Simulation summary

Compound & Symmetry & Functional & Shear modulus [GPa] & Young's modulus [GPa] & Poisson ratio & Density [g/cm³] & Hydrostatic bulk modulus [GPa] & Universal anisotropy index \\
\hline
SrRhGa3 & I4mm & DFT-r2SCAN & 29.2 & 77.3 & 0.32 & 6.58 & 71.9 & 0.40 \\